Simulation summary

| compound | symmetry | case | method | remark | result |
|---|---|---|---|---|---|
| amorphous oxide with a metal composition of In:Ga:Zn = 3:1:2 | - | O atom (bonded to 4 In; 2.63 Å from the defect) at an O vacancy (charge 0; the missing O was bonded to 2 In and 1 Ga; nearest metals In at 1.5 Å, In at 1.6 Å, Ga at 2.9 Å, Ga at 3.1 Å and In at 3.4 Å) | HSE06 on r2SCAN geometries | such values missed their lab check; a learned potential made the glass; it may ionize in a larger cell; includes a lasting rearrangement of the glass | C_Q (e²qQ/h) of ¹⁷O -2.18 MHz |
| Ni solute at the CSL-matched Cu(111)‖Ru(0001) interface | - | most stable solute site, one solute atom every 0.72 nm², 13:12 match of surface cells, rotated 16.1°, Ru strained -2.7% and -2.7% in-plane | r2SCAN | an idealized interface, with no sites tried inside the Ru | d_min(Ni-Cu) at the Ni solute 2.46 Å; d_min(Ni-Ru) at the Ni solute 2.61 Å; Bader charge of solute Ni -0.06 e; Hirshfeld magnetic moment on the Ni solute atom 0.00 Bohr magnetons; volume of the Voronoi polyhedron around the Ni solute 11.8 Å³ |
| gaseous SiMe3Et | - | name: ethyltrimethylsilane | ωB97M-V//ωB97X-D3(BJ) | - | C 2p character of the vertically ionized orbital 64 %; H 1s character of the vertically ionized orbital 16 %; Si 3p character of the vertically ionized orbital 15 %; RMS radius of the orbital vacated by vertical ionization 1.9 Å |
| cyclo[C(CHCH)CHCHCHCH] adsorbed on Ru(0001) | - | - | rev-vdW-DF2 | this method missed its lab check | formation energy ΔEf with respect to gaseous CH4 and H2 5.17 eV |
| Fe | #229 | interstitial carbon atom at the 1/2⟨111⟩ screw dislocation, dislocation with b = 1/2⟨111⟩ lying along ⟨111⟩, defect–image distance 7.4 Å along the line | r2SCAN on RPBE geometries | this method missed its lab check; relaxed with another moment than this method's; functionals differ widely in iron | Eb to the dislocation, positive if attractive 0.30 eV |
| rutile TiO2:Ga (3 Ga_Ti + 1 Ga_i per 16 f.u.) | - | lowest-energy configuration found, relaxed to zero stress, space group P1, parent rutile axes with a ≤ b | r2SCAN+rVV10 | this method missed its lab check; the rutile cell can't hold a distortion that may lower it; undoped rutile TiO2 comes out much too soft | polar soft-mode frequency ωSM along a 223 cm⁻¹; frequency of the soft mode polarized along b 198 cm⁻¹; polar soft-mode frequency ωSM along c 265 cm⁻¹; fractional soft-mode contribution to ε_ion along a 0.30; fraction of the b-axis ionic permittivity due to the soft mode 0.16; soft-mode fraction of the ionic dielectric tensor component ε_ion,cc 0.19 |
| (111) surface of copper with one adatom | - | reaction Cu(hfac)* → Cu(hfac)(g) at the added Cu atom (originally bonded to 3 Cu), 1.37 nm² slab cell | RPBE//r2SCAN+rVV10 | not checked against measurements | desorption energy of the volatile etch product 1.14 eV |
| bare C54-TiSi2(001) | - | tetrakis(dimethylamido)hafnium adsorbed on a full inhibitor layer of butylphosphonic acid (bound by BuPO3H2 → PC4H10O3* + H*; 3.8 per nm²), 1.57 nm² cell | optB88-vdW//r2SCAN+rVV10 | not checked against measurements; the slab has a lower form | energy of molecular adsorption, with negative values meaning bound -1.14 eV |
| gaseous WMe5 | - | name: pentamethyltungsten | binary-encounter-Bethe (BEB) theory on Hartree-Fock orbitals with an ωB97M-V threshold | not checked against measurements; Hartree-Fock's electronic state may differ from DFT's | σ_ion (total, electron impact, 8 eV) 0.164 Å²; σ_ion (total, electron impact, 10 eV) 0.418 Å²; σ_ion (total, electron impact, 12 eV) 1.09 Å²; σ_ion (total, electron impact, 15 eV) 3.04 Å²; σ_ion (total, electron impact, 20 eV) 8.00 Å²; σ_ion (total, electron impact, 30 eV) 14.7 Å² |
| amorphous oxide with a metal composition of In:Ga:Zn = 1:1:2 | - | Zn atom (with a share of the trapped electrons; neighbours O at 1.95, 2.01 and 2.03 Å; nearest metal In at 2.53 Å; 1.66 Å from the defect) at an O vacancy (charge 0; the missing O was bonded to 2 In and 2 Zn; nearest metals Zn at 1.7 Å, In at 2.2 Å, In at 2.6 Å, Zn at 3.0 Å and Ga at 3.1 Å) | LAK ΔSCF on r2SCAN geometries | not checked against measurements; a learned potential made the glass | Zn 2p core-level shift (CLS) from the mean Zn binding energy in the pristine film -0.33 eV |
| lanthanum iridium germanide (LaIr2Ge2) | #129 | r2SCAN-optimized geometry | r2SCAN with spin–orbit coupling | - | product of bulk resistivity and electron mean free path for current along a, with constant mean free path 12.8 ×10⁻¹⁶ Ω m²; resistivity–mean free path product for transport along c, constant-λ approximation 57.0 ×10⁻¹⁶ Ω m²; resistivity scaling figure of merit ρλ (constant-λ approximation, from orientation-averaged σ) 17.2 ×10⁻¹⁶ Ω m² |
| Co adatom on Ag(111) | - | - | transition-state theory on PBEsol with r2SCAN+rVV10's prefactor | the same calculation in r2SCAN+rVV10 missed its lab check on barriers; only a scale, as the barrier is under 3 kT | rate constant k_hop(25 °C) per path, easiest direction 1.3e+11 s⁻¹; rate constant k_hop(100 °C) per path, easiest direction 2.3e+11 s⁻¹; rate constant k_hop(250 °C) per path, easiest direction 4.3e+11 s⁻¹; rate constant k_hop(400 °C) per path, easiest direction 6.1e+11 s⁻¹ |
| bare Pt(111) | - | MoCl5 adsorbed on a full inhibitor layer of acetic acid (bound by AcOH → C2H3O2* + ½ H2; 7.2 per nm²), less one molecule per cell,, 1.67 nm² cell | transition-state theory on r2SCAN+rVV10 | not checked against measurements; each molecule is taken to wait as the bound ion; the adsorbed precursor is ionized, so this holds only at about one per cell; with estimated vibrations | Arrhenius activation energy for molecular desorption (400 °C) 1.49 eV; log10 A (s⁻¹), molecular desorption, 400 °C 16.8; log10 of the molecular desorption rate constant in s⁻¹ at 250 °C 2.4; log10 of the molecular desorption rate constant in s⁻¹ at 400 °C 5.7; log10 of the molecular desorption rate constant in s⁻¹ at 550 °C 7.7 |
| amorphous indium-zinc oxide (1:3 In:Zn) | - | O atom (bonded to 2 In and 2 Zn at 1.96 to 2.31 Å), melt-quench model no. 1, without defects | r2SCAN with semicore states | such values missed their lab check; a learned potential made the glass | C_Q (e²qQ/h) of ¹⁷O -1.49 MHz |
| polar Pca2₁ phase of Hf0.5Zr0.5O2 with 6.25 cat.% Sm and compensating vacancies on 1.56% of O sites | - | zero external stress, one special quasi-random Hf15Zr15Sm2O63 cell, domain-wall-free switching with interchange of the spacer and polar layers | r2SCAN+rVV10 | 4f levels left out | saddle-point volume per cation site 34.01 Å³; calculated VBM–CBM gap (at the transition state) 4.0 eV |
| the gas-phase dissociative ionization e⁻ + CoCl2(PH3) → CoCl(PH3)⁺ + Cl + 2 e⁻ | - | - | PBE0-D3(BJ)//ωB97X-D3(BJ) | not checked against measurements | thermochemical threshold Eth(0 K) 11.06 eV |